Computed values

We ran LDA on an anatase TiO₂ supercell of 8 formula units with 2 Ti replaced by Sc and 2 H added interstitially (lowest-energy arrangement identified, zero stress, space group P1̄, ideal anatase cell setting with a ≤ b) (remark: the same calculation in r2SCAN+rVV10 missed its lab check) and found that its soft-mode dielectric strength normalised to the sum over all polar phonons (E ∥ c) is 0.29.